Calculated properties

Task: estimate the r2SCAN result for dilithium hydrogen phosphate (space group Pmn21).
Answer: splitting of the top two valence bands 0.19 eV

Task: estimate the r2SCAN result for Cd2NaF5 (space group Cmcm).
Answer: splitting of the top two valence bands 0.09 eV